Calculated properties

NaCl (Fm-3m), in tension along [110], other stresses relaxed by r²SCAN => true stress σ at a tensile strain of 15% 4.36 GPa, true stress σ at a tensile strain of 17.5% 4.79 GPa, true stress σ at a tensile strain of 18.1% 4.88 GPa, true stress σ at a tensile strain of 18.8% 4.97 GPa, true stress σ at a tensile strain of 20% 5.12 GPa